Calculated properties

[r²SCAN+U] LiNiMn2F7 (P-1) (remark: the magnetic order is undecided): maximum local magnetic moment = 4.23 μB, min(E_non-FM) − EFM = -14 meV per magnetic atom
[r2SCAN meta-GGA] N4 P2 Sr1 (Cm): net magnetic moment μ = 0.00 Bohr magnetons per atom
[r2SCAN meta-GGA] Be3 S6 Sc2 (P2/m): average volume per atom = 17.8 Å3/atom
[r2SCAN meta-GGA] Gd1 Ge2 Ir1 (Immm): formation energy from the elements = -0.85 eV per atom
[DFT (PBE)] YRh5 (F-43m): bulk modulus K = 144 GPa
[r2SCAN meta-GGA] O2 Pt1 Rb2 (Immm): bulk modulus K = 63 GPa
[r2SCAN meta-GGA] aluminum antimonate (AlSbO4) (P2/c): volumetric mass density = 5.89 g/cm3, decomposition energy ΔEd (compound minus competing phases) = 11 meV per atom, E_coh = 5.22 eV per atom
[r²SCAN+rVV10] KHPO3F (P21): formation energy from the elements = -2.30 eV per atom
[r2SCAN meta-GGA] TaAlB4 (P6/mmm): net magnetic moment μ = 0.00 Bohr magnetons per atom
[r²SCAN+U] Ba4 Fe1 O5 (Pmmm): volumetric mass density = 5.96 g/cm3
[HSE06 hybrid DFT] FeSbO4 (I41md): average volume per atom = 11.0 Å3/atom
[r2SCAN meta-GGA] B1 K1 O4 Si1 (C2): formation energy from the elements = -2.73 eV per atom
[r2SCAN meta-GGA] cubic strontium germanate: r2SCAN electronic dielectric constant = 4.25
[r2SCAN meta-GGA] ordered Ba0.5Sr0.5FeO3 (R-3m): average volume per atom = 12.5 Å3/atom
[r2SCAN meta-GGA] C3 Nb2 Pb2 Zr2 (P-3m1): net magnetic moment μ = 0.00 Bohr magnetons per atom
[DFT (r²SCAN)] Cu2 La1 O4 (C2/c), start: r²SCAN: energy gap Eg of the r²SCAN calculation used as input to G₀W₀ = 0.36 eV